{"compound": "In5GaP4Sb2", "space_group": "Cm", "method": "HSE06", "calculated band gap E_g [eV]": 0.47}
{"compound": "Co3CuInBi", "space_group": "P3m1", "method": "PBEsol+DMFT", "long-time d-shell moment in the paramagnet (maximum over sites) [μB]": 0.420, "max. d-shell μ_inst [μB]": 1.415, "quasiparticle mass enhancement 1/Z": 1.764}
{"compound": "LaInHgSe3", "space_group": "Cmcm", "method": "PET-OMat-S (machine-learned potential)", "volume [Å³ per atom]": 30.5}
{"compound": "4H hexagonal metallic silver", "system": "-1% [11-20] uniaxial strain", "method": "HSE06", "calculated band gap E_g [eV]": 0.00, "measured": "unstrained Ag (Fm-3m): band gap = 0 eV (a metal, no gap)"}
{"compound": "PdPtCu2O4", "space_group": "P2/m", "system": "-3% uniaxial strain along [001]", "method": "MACE-MPA-0 (machine-learned potential)", "E_strain [meV per atom]": 4.956, "uniaxial normal stress (compression negative) [GPa]": -4.505}
{"compound": "Ga5AlN3As3", "space_group": "P3m1", "method": "N12-SX", "calculated band gap E_g [eV]": 0.00}
{"compound": "Pt5GeP", "space_group": "P4/mmm", "method": "r2SCAN+rVV10", "volume [Å³ per atom]": 15.1}
{"compound": "MgCdHg2Se4", "space_group": "P3m1", "method": "MS2", "remark": "doubtful: it includes the strain energy of another functional's geometry", "formation energy per atom [eV atom⁻¹]": -0.56}